Simulation summary

compound	symmetry	case	functional	remark	¹⁷O isotropic hyperfine coupling constant [MHz]	¹⁷O dipolar hyperfine coupling T (A∥ = a$_{iso}$ + 2T) [MHz]	oxygen-17 quadrupole coupling constant (QCC) [MHz]	net spin within the atom's Voronoi cell [electrons]
HfO2	Pca21	W on Hf's site, charge +1, spin 1/2, about C1 symmetry, nucleus: O with 1 W at 1.93 Å and 2 Hf at 2.21 to 2.22 Å, 1.93 Å from the atom with the most spin	PBEsol on HSE06 geometries	the electron may be partly the host's own	1.90	-9.16	3.67	0.068